Computed values

low-density a-InGaZnO₄ (ρ = 5.24 g/cm³), O atom (bonded to 1 In and 3 Zn at 1.92 to 2.17 Å), non-defective cell, melt-quench realization 5 by HSE06 on r2SCAN geometries (remark: such values missed their lab check; a learned potential made the glass) => electric quadrupole coupling constant C_Q of the O-17 nucleus -2.37 MHz
clean (110) surface of molybdenum, tricarbonyl(trimethylenemethane)ruthenium adsorbed on a full inhibitor layer of aniline (bound by aniline → C6H6N* + ½ H2; 2.6 per nm²), supercell area 1.54 nm², p_gas = 10 Pa by transition-state theory on r2SCAN+rVV10 (remark: not checked against measurements; with estimated vibrations) => common logarithm of the fraction of sites occupied by the intact molecule at equilibrium at 250 °C, disregarding reactions -9.3
L12 TaRh3 [Pm-3m] by r2SCAN with spin–orbit coupling (remark: not checked against measurements) => squared Drude plasma energy 30.9 eV²
reaction SiH₂(SH)(g) → SiH(SH)(g) + H(g) by PBE0-D3(BJ)//ωB97X-D3(BJ) (remark: not checked against measurements) => bond dissociation energy (BDE) at 0 K 2.34 eV
orthorhombic Rh₂Si [No. 62], off-center N_Rh, Rh (4c), 1NN: Si, 2.39 Å by PBEsol + defect scattering theory (remark: not checked against measurements) => orientationally averaged specific residual resistivity (dilute limit) 55.1 μΩ cm per at.%
amorphous SiO₂ with 4.1 OH/nm², reaction O-[C4H12NSi]* + HfCp(OMe)3 → O-Hf(C5H5)(OMe)2* + [C4H12NSi]OMe (HfCp(OMe)3 = (cyclopentadienyl)trimethoxohafnium) at a full inhibitor layer of bis(dimethylamino)dimethylsilane (bound by SiMe2(NMe2)2 + H* → SiC4H12N* + C2H7N; 2.1 per nm²), less one molecule per cell,, supercell area 1.45 nm², p_gas = 10 Pa by transition-state theory on rev-vdW-DF2//r2SCAN+rVV10 (remark: not checked against measurements; from a constrained structure, not a true saddle; one patch of a glass that a learned potential made; the reference layer relaxed to a lower form; the slab has a lower form; with estimated vibrations) => log10(net TOF / s⁻¹) at 150 °C, without competing reactions -16.4, log10(net TOF / s⁻¹) at 250 °C, without competing reactions -14.3, log10(net TOF / s⁻¹) at 350 °C, without competing reactions -12.8
monoclinic hafnium oxide, N–N defect pair (N_O–N_O), charge +4, at a 3-fold site of O, C1 symmetry, local vibrational mode: the only one, mainly a stretch of N-N by r²SCAN => fraction of the mode's kinetic energy on one of the two N atoms of the defect 0.50, fraction of the mode's kinetic energy on the other of the two defect N atoms 0.50
Al(Me-amd) adsorbed on Al-terminated RuAl(100), Me-amd: N,N'-dimethylacetamidinate by rev-vdW-DF2 (remark: this method missed its lab check) => formation energy (reference phases: Al(s), CH₄(g), NH₃(g), H₂(g)) 3.00 eV